When interstitial Fe in alpha-Al2O3 [R-3c] (charge -1, spin 1/2, about C1 symmetry, nucleus: Fe with 3 O at 1.86 to 2.08 Å and 3 Al at 2.14 to 2.26 Å, part of the defect and with the most spin) is calculated with DFT-HSE06 (remark: transition-metal guests' couplings missed their lab check; this charge is never the stable one; the orbital term is left out, and may be large), the ⁵⁷Fe principal HFCC (least of the three by magnitude) is -16.2 MHz, the intermediate-magnitude eigenvalue of the iron-57 hyperfine A-tensor is -37.9 MHz, the largest-magnitude principal value of the ⁵⁷Fe hyperfine tensor is -74.5 MHz and the core spin-polarisation part of the isotropic HFCC a_iso of ⁵⁷Fe is -38.8 MHz. When Fe on Si's site in beta-Si3N4 [P63/m] (charge +1, spin 5/2, about Cs symmetry, nucleus: Fe with 4 N at 1.84 to 2.00 Å, part of the defect and with the most spin) is calculated with DFT-HSE06 (remark: transition-metal guests' couplings missed their lab check; a state with opposed spins is lower; not HSE06's ground state; the orbital term is left out, and may be large), the ⁵⁷Fe principal HFCC (least of the three by magnitude) is -8.87 MHz, the intermediate-magnitude eigenvalue of the iron-57 hyperfine A-tensor is -9.72 MHz, the largest-magnitude principal value of the ⁵⁷Fe hyperfine tensor is -14.0 MHz and the core spin-polarisation part of the isotropic HFCC a_iso of ⁵⁷Fe is -25.1 MHz. We ran DFT-HSE06 on Fe(i) in zincblende Si0.5Ge0.5 (an ordered alloy, charge 0, spin 1, about Td symmetry, nucleus: Fe with 4 Si at 2.41 to 2.42 Å and 6 Ge at 2.80 to 2.81 Å, part of the defect and with the most spin) (remark: transition-metal guests' couplings missed their lab check; the orbital term is left out, and may be large) and found that its ⁵⁷Fe principal HFCC (least of the three by magnitude) is -21.3 MHz, its intermediate-magnitude eigenvalue of the iron-57 hyperfine A-tensor is -21.3 MHz, its largest-magnitude principal value of the ⁵⁷Fe hyperfine tensor is -21.3 MHz and its core spin-polarisation part of the isotropic HFCC a_iso of ⁵⁷Fe is -37.8 MHz.